crystal  space group  functional  result
magnesium selenite  Pnma, no. 62  r²SCAN+rVV10  cell volume per atom 11 A^3/atom
CsGaS₂-mC16  -  r²SCAN+rVV10  gravimetric O₂ uptake in the first step 8.0 %
Sc₂Ti₃B₄N₃  P3̄m1, no. 164  DFT-PBE  cell volume per atom 10 A^3/atom
Cu₂Mg₂Se₂S  R3m, no. 160  HSEsol  formation energy per atom -0.9 eV/atom